{"formula": "Cr3AlZn2Se8", "sg": "R-3m", "xc": "HSE06", "calculated bandgap energy [eV]": 1.8}